When a Si atom (bonded to 2 O at 1.64 Å, 1 C at 2.01 Å and 1 Si at 2.48 Å; 1.6 Å from the defect's centre; 1.3 Å into the amorphous SiO2 from the interface) at an O vacancy (charge 0; 1.7 Å into the amorphous SiO2 from the interface) in a stack of SiO2 on 4H-SiC(11-20) is calculated with HSE06 ΔSCF (remark: atoms' shifts narrowly missed their lab check; one small model of the interface; the frozen core made Si's shifts 12% too large in test molecules), the XPS binding-energy shift of Si 2p from the same atom's defect-free value is -0.78 eV.
We ran HSE06 ΔSCF on a Si atom (bonded to 4 Si at 2.36 to 2.42 Å; 2.4 Å from the defect's centre; 1.5 Å into the Si from the interface) at a Si vacancy (charge 0; 0.9 Å into the Si from the interface) in a stack of SiO2 film on the Si(111) substrate (remark: atoms' shifts narrowly missed their lab check; one small model of the interface; the frozen core made Si's shifts 12% too large in test molecules) and found that its Si 2p BE shift (zero at the mean line inside defect-free Si) is -0.12 eV.
When a Si atom (bonded to 4 O at 1.61 to 1.65 Å; 2.6 Å from the defect's centre; 1.2 Å into the amorphous SiO2 from the interface) at an O vacancy (charge +2; 0.6 Å into the amorphous SiO2 from the interface) in a stack of monoclinic HfO2(001) on amorphous SiO2 is calculated with HSE06 ΔSCF (remark: atoms' shifts narrowly missed their lab check; one small model of the interface; the frozen core made Si's shifts 12% too large in test molecules), the Si 2p core-electron binding energy shift (ΔCEBE), zeroed at the interior average of the amorphous SiO2 film without the defect is 0.39 eV.